{"formula": "Li2MnSiO4", "sg": "Pmn21", "xc": "r2SCAN+U", "bulk modulus B [GPa]": 95}
{"formula": "Zn4MnS5", "sg": "P3m1", "xc": "r2SCAN", "shear modulus μ [GPa]": 31, "Young's modulus [GPa]": 81}
{"formula": "L12 CoPt3", "xc": "r2SCAN", "shear modulus μ [GPa]": 97, "Young's modulus [GPa]": 257}
{"formula": "cesium bismuthide(111)", "sg": "Fm-3m", "xc": "r2SCAN", "remark": "may be polar", "surface energy [J/m²]": 0.23}
{"formula": "MgScAlO4", "sg": "R3m", "xc": "diffusion Monte Carlo on cohesion (with LDA's fixed nodes)", "DMC atomization energy per atom [eV atom⁻¹]": 6.29}
{"formula": "C14S4F8(10-2)", "sg": "P21/c", "xc": "r2SCAN+D4", "surface energy [J/m²]": 0.07}
{"formula": "Zr3Cu3C(110)", "sg": "Fd-3m", "xc": "r2SCAN", "workfunction [eV]": 3.51}
{"formula": "ordered Rb0.5Li0.5PO3", "sg": "Fdd2", "xc": "HSE06", "calculated Eg^dir [eV]": 7.19}
{"formula": "NaMgBO3", "sg": "C2/c", "xc": "AFQMC on cohesion (with the RPA's size correction)", "AFQMC atomization energy per atom [eV atom⁻¹]": 5.501, "proportion of the cohesion energy arising from correlation effects [%]": 29}
{"formula": "V8Mn2Fe", "sg": "C2/m", "xc": "r2SCAN", "E_f [eV atom⁻¹]": -0.09}
{"formula": "rock-salt LaSb", "sg": "Fm-3m", "xc": "PBEsol", "magnetic moment per atom [μB per atom]": 0.00}
{"formula": "K2AlH4F", "sg": "P4/mmm", "xc": "r2SCAN", "bulk modulus B [GPa]": 24}
{"formula": "NaCl-type barium polonide", "xc": "r2SCAN", "volumetric mass density [g cm⁻³]": 6.16, "decomposition energy (negative if stable) [meV/atom]": -281, "energy of cohesion [eV atom⁻¹]": 3.99, "observed": "density = 6.3 g/cm³ (halite type)"}
{"formula": "Th3GeSi(131)", "sg": "Cmmm", "xc": "r2SCAN", "surface energy [J/m²]": 1.31}
{"formula": "Ti4Tc3Pt(010)", "sg": "Pmmm", "xc": "r2SCAN", "surface energy [J/m²]": 2.72}
{"formula": "InAsSe", "sg": "Pbam", "xc": "DD-RSH-CAM with spin-orbit coupling", "calculated minimum direct energy gap less the fundamental gap with the dielectric-dependent range-separated hybrid DD-RSH-CAM [eV]": 0.09}
{"formula": "In2V2O7", "sg": "Cm", "case": "start: HSE06", "xc": "G0W0 from HSE06", "G0W0 quasiparticle band gap with an HSE06 starting point [eV]": 2.52, "minimum direct quasiparticle gap within a single spin channel (G_0W_0, HSE06 starting point) [eV]": 2.71, "exchange splitting of the conduction band minimum from G0W0 on top of HSE06 [eV]": 0.34, "VBM spin splitting (G0W0, HSE06 starting point) [eV]": 2.69}
{"formula": "InTeS", "sg": "P21/c", "xc": "r2SCAN+rVV10", "bulk modulus B [GPa]": 37}
{"formula": "CaNiIn2(130)", "sg": "Cmcm", "case": "ISPIN = 1", "xc": "r2SCAN", "workfunction [eV]": 3.67}
{"formula": "Cu2AlBSe4", "sg": "I-4", "xc": "the RPA on formation and cohesion (on r2SCAN's orbitals)", "RPA cohesive energy [eV atom⁻¹]": 3.65, "formation energy E_f at the RPA level [eV atom⁻¹]": -0.54}
{"formula": "Ga4V2O9", "sg": "P-3c1", "xc": "r2SCAN+U", "maximum magnetic moment on an individual atom [Bohr magnetons]": 1.53, "saturation magnetisation μ_0M_s [T]": 0.00, "E(lowest non-FM order) − E(FM) [meV per magnetic atom]": -2.8}
{"formula": "realgar (tetraarsenic tetrasulfide)", "case": "(11-1) facet", "xc": "r2SCAN+rVV10", "surface energy [J/m²]": 0.16}
{"formula": "zirconium vanadate", "sg": "Pa-3", "xc": "r2SCAN+U", "E_f [eV atom⁻¹]": -2.79}
{"formula": "half-Heusler ZrPdPb", "xc": "r2SCAN", "E_f [eV atom⁻¹]": -0.64}
{"formula": "Sr3MgO4", "sg": "Amm2", "xc": "r2SCAN", "cell volume per atom [Å^3/atom]": 16.1}
{"formula": "defect chalcopyrite ZnGa2Te4", "sg": "I-4", "xc": "G0W0 from r2SCAN (with r2SCAN's spin-orbit coupling added)", "calculated difference between the direct and fundamental band gaps (G0W0+SOC) [eV]": 0.14}
{"formula": "Fe2Al9", "sg": "P21/c", "xc": "r2SCAN", "remark": "the magnetic order is undecided", "maximum magnetic moment on an individual atom [Bohr magnetons]": 0.44, "saturation magnetisation μ_0M_s [T]": 0.06, "abs(P(EF)) [%]": 17.8, "E(lowest non-FM order) − E(FM) [meV per magnetic atom]": 4}
{"formula": "FeTiTaO6", "sg": "P42nm", "xc": "r2SCAN+U", "shear modulus μ [GPa]": 109, "Young's modulus [GPa]": 281}
{"formula": "Sc3HgN(310)", "sg": "Pm-3m", "xc": "r2SCAN", "surface energy [J/m²]": 1.86}
{"formula": "Mg2MnGa3", "sg": "Cmcm", "xc": "r2SCAN", "calculated band gap [eV]": 0.00}
{"formula": "ordered ZnSnSb1.5P0.5", "sg": "C2", "xc": "r2SCAN+rVV10", "E_f [eV atom⁻¹]": -0.11}
{"formula": "ZnRuO4", "sg": "P2/c", "xc": "r2SCAN+DMFT at 600 K, paramagnetic", "largest single-axis instantaneous local moment from dynamical mean-field theory [Bohr magnetons]": 1.80, "largest screened local moment along one axis from paramagnetic DMFT [Bohr magnetons]": 0.72, "paramagnetic DFT+DMFT gap [eV]": 0.0}